Calculated properties

GaAlO3 (R3c), -3% uniaxial strain along [0001]; SevenNet-l3i5 (machine-learned potential) (remark: without LO-TO splitting); highest-frequency Γ mode without LO–TO splitting: 702 cm⁻¹
Pb₂RuTaO₆ (Fm3̄m), P = 4 GPa; DFT (PBEsol); length of lattice vector a: 7.910 Å; density ρ: 10.63 g/cm³; mean NN distance: 2.140 Å; average distance from the Ru site to its 6 nearest neighbors: 1.980 Å
TaWMoC₃ (P3m1); MACE-MPA-0 (machine-learned potential); heat of formation: -0.11 eV per atom
CsLaNb₂O₇ (P4/mmm), [001] axis strained uniaxially by +0.75%; DFT (PBEsol); energy relative to the unstrained structure: 0.137 meV atom⁻¹; uniaxial stress (tension positive): 0.547 GPa